First-principles data

formula & system & method & remark & vertical transition level relative to the a-Y2O3 valence band maximum, q = +1 → +2 [eV] & total mass-weighted displacement, +2/+1 [amu^½ Å] \\
\hline
oxygen vacancy near the a-Y2O3/a-SiO2 interface & within a-Y2O3, 2.7 Å beyond interface 1, first shell of 4 Y & HSE06 & one site in one model; a metastable level; the glass itself may hold the carrier; the defect moves or rebonds away from this site; a nearby site is lower; a lower state of another sort isn't counted; a lower structure may be missing; this method missed its lab check; includes rebonding & 1.79 & 17.5 \\